Computed values

Crystal, Case, Method, Remark, Result
"freestanding (100) film of orthorhombic TiO2 (brookite, space group Pbca) with a thickness of 6 cation layers", "indices for (a, b, c) = (9.2, 5.4, 5.1) Å, 3 H2O(ads) per 28 Å² on each side", r2SCAN+rVV10, not checked against measurements; these methods wrongly put other TiO2 phases below rutile, "energy relative to bulk rutile (P42/mnm) and isolated H2O at 0 K -185.3 meV per cation; relative energy of the corresponding bulk phase (bulk rutile, P42/mnm, taken as zero) -15.8 meV per cation"
polar o-HfO2 with 6.25% of the cations replaced by Sr and 3.12% of the O sites left vacant as compensation, "ε_biax = -2%, (111) film, one Hf30Sr2O62 SQS, monodomain, axes: 1 long, 3 along P (P = 0 in fluorite)", r2SCAN, not checked against measurements, piezoelectric modulus e33 -1.41 C m⁻²; piezoelectric modulus e31 -0.95 C m⁻²; piezoelectric modulus e32 -1.66 C m⁻²; piezoelectric modulus e15 -0.16 C m⁻²; piezoelectric modulus e24 0.56 C m⁻²
bromellite (beryllium oxide), "Cl on the O site, [defect] = 1×10²⁰ cm⁻³, q = +1, ignoring scattering from mobile carriers", HSE06 (partly with r2SCAN force constants) + T-matrix and Boltzmann transport, the same calculation in r2SCAN missed its lab check on dopants that give free carriers; the defect's scattering is probably a little low, mean inverse phonon lifetime at 3 THz from defect-induced force-constant changes alone 0.16 ns⁻¹; mean inverse phonon lifetime at 4 THz from defect-induced force-constant changes alone 0.55 ns⁻¹; mean inverse phonon lifetime at 6 THz from defect-induced force-constant changes alone 3.5 ns⁻¹; mean inverse phonon lifetime at 8 THz from defect-induced force-constant changes alone 22 ns⁻¹; mean inverse phonon lifetime at 12 THz from defect-induced force-constant changes alone 62 ns⁻¹; mean inverse phonon lifetime at 16 THz from defect-induced force-constant changes alone 63 ns⁻¹
amorphous In-Ga-Zn oxide (In:Ga:Zn = 2:2:1), "O atom (bonded to 1 In, 1 Ga and 1 Zn; 3.68 Å from the defect) at interstitial H (charge +1; as a hydroxyl; nearest metals In at 2.6 Å, In at 2.8 Å, In at 2.9 Å, In at 3.0 Å and Ga at 3.1 Å)", HSE06 on r2SCAN geometries, such values missed their lab check; a learned potential made the glass, electric quadrupole coupling constant C_Q of the O-17 nucleus 4.79 MHz
baddeleyite-type hafnium oxide, "N on the O site complexed with an interstitial H atom, O site, CN = 3 (Hf), d_avg = 2.08 Å, M = 1 μB (q = +1), 0 μB (q = 0)", HISS, one charge is never the lowest (negative U), total mass-weighted distortion ΔQ (+1/0) 2.99 amu^½ Å; maximum ionic displacement between the +1 and 0 charge states 0.24 Å
the midpoint of the slip by 1/6[11-2] on (111) in a random fcc Ag0.833Mg0.167 alloy, without segregation, PBEsol on r2SCAN geometries, not checked against measurements, generalized stacking fault energy per unit area 104 mJ/m²
"aqueous conversion of [W(OH)3(H2O)3]⁺ (distorted octahedral, triplet) to [WO(OH)(H2O)4]⁺ (octahedral, singlet)", atom balance closed with H2O(liq), r2SCAN-D4/SMD//B3LYP-D4 with no outer waters, not checked against measurements, standard Gibbs energy difference (products − reactants) at 25 °C 50.1 kJ mol⁻¹
gaseous SiF(OMe), name: fluoro(methoxo)silicon, ωB97M-V//ωB97X-D3(BJ), -, ground-state spin multiplicity (2S + 1) 1